First-principles data

r2SCAN meta-GGA predicts that CsPb3Bi (I4mm) has a volume per atom of 40.0 Å3/atom.
Boltzmann equation in r²SCAN, with Be's mass set to 65.4 gives BeZnO₂ (I4̄2d, no. 122) (temperature: 300, mass of: Be, mass: 65.4) a directionally averaged κ_L at 300 K from the r2SCAN phonon BTE with one element's mass altered of 29.74 W/m·K, a phonon thermal conductivity κ_ph in the highest-κ direction at 300 K, from the Boltzmann equation with r2SCAN and a modified mass for one element of 31.62 W/m·K, a lattice thermal conductivity along the least conductive direction at 300 K (BTE, r2SCAN, one element's atomic mass modified) of 25.98 W/m·K, a ratio of κ_ph along the most conductive direction to that along the least conductive at 300 K with one element assigned a different mass (Boltzmann transport, r²SCAN meta-GGA) of 1.22, an orientationally averaged lattice thermal conductivity κ_l at 300 K with monoisotopic elements and mass substitution on one species (Peierls–Boltzmann equation, r2SCAN) of 31.03 W/m·K and a mean relative phonon linewidth at 300 K (BTE, r2SCAN, one element's mass changed) of 1.21 %.